[r2SCAN+rVV10] P42/mnm SnO2(100) on F-43m CdTe(110): interfacial work of separation = 0.733 J m⁻², shortest distance across the interface = 2.23 Å, interface dipole (ID) = 1.16 eV
[r2SCAN+rVV10] Cu2GeTe3(010) (Imm2) on a GaSb(110) (F-43m) substrate (remark: this method failed a lab check: work of separation): interfacial work of separation = 1.02 J m⁻²
[r2SCAN+rVV10] MgO(100) (Fm-3m) on an AuI(001) (P42/ncm) substrate, lattice match 2: interfacial work of separation = 0.281 J m⁻², shortest distance across the interface = 3.11 Å, interface dipole (ID) = -0.149 eV
[r2SCAN+rVV10] PaIr3(100) (Pm-3m) on a LaCuOS(001) (P4/nmm) substrate (remark: this method failed a lab check: work of separation): interfacial work of separation = 3.73 J m⁻²